Within r2SCAN+rVV10, lanthanum and tantalum co-doped tetragonal-phase ZrO2 (P42/nmc), at 12.5% and 12.5% of cation sites, respectively (fully relaxed, single Zr24La4Ta4O64 SQS) (remark: the tetragonal cell is distorted, and is tetragonal only on average) is found to have a Z*(La), mean of 4.30 e, a Z*(Zr), mean of 5.45 e, a Z*(Ta), mean of 6.06 e and a Z*(O), mean of -2.69 e.
monoclinic P21/c HfO2 with 6.25% cation-site La doping and 1.56% of O sites vacant for charge compensation (fully relaxed, single Hf30La2O63 SQS) was studied in r2SCAN+rVV10, where its Z*(La), mean equals 4.30 e, its Z*(Hf), mean equals 5.12 e and its Z*(O), mean equals -2.57 e.
Within r2SCAN+rVV10, La-doped, O-deficient tetragonal Hf0.5Zr0.5O2 (P42/nmc) with La on 6.25% of cation sites and compensating vacancies on 1.56% of O sites (fully relaxed, single Hf15Zr15La2O63 SQS) (remark: the tetragonal cell is distorted, and is tetragonal only on average; the atoms moved further after the cell was relaxed, which leaves some stress) is found to have a Z*(La), mean of 4.27 e, a Z*(Hf), mean of 5.26 e, a Z*(Zr), mean of 5.36 e and a Z*(O), mean of -2.66 e.
La,Ge-codoped t-Hf0.5Zr0.5O2 (P42/nmc) with 6.25% La and 3.12% Ge on the cation sublattice and 1.56% of O sites vacant for charge compensation (fully relaxed, single Zr15Hf14La2GeO63 SQS) was studied in r2SCAN+rVV10, where its Z*(La), mean equals 4.25 e, its Z*(Hf), mean equals 5.27 e, its Z*(Zr), mean equals 5.36 e, its Z*(Ge), mean equals 3.82 e and its Z*(O), mean equals -2.64 e.